Calculated properties

CaBa$_{4}$O$_{5}$ (space group I4/m) was studied in DFT (PBEsol), where its formation energy per atom equals -2.64 eV per atom.
Within DFT (PBEsol), NbZrCSi (space group P$\bar{3}$m1) (remark: without LO-TO splitting) is found to have a highest phonon wavenumber at q = 0 (without LO–TO splitting) of 610 cm-1.